DFT results

| crystal | space group | system | theory | remark | atomic spin population (Voronoi partitioning) [electrons] |
|---|---|---|---|---|---|
| monoclinic HfO2 | P21/c | La on Hf's site next to Nb on Hf's site, charge +1, spin 1/2, about C1 symmetry, nucleus: Hf with 7 O at 2.02 to 2.50 Å, 2.5 Å from the atom with the most spin | DD-PBE0 on HSE06 geometries | - | -0.013 |
| diamond cubic Si | - | platinum substitutional paired with a zinc substitutional, charge -1, spin 1/2, about Cs symmetry, nucleus: Si with 4 Si at 2.36 Å, 5.99 Å from the atom with the most spin, mean of 2 alike | PBEsol on HSE06 geometries | sensitive to the k-mesh | 0.010 |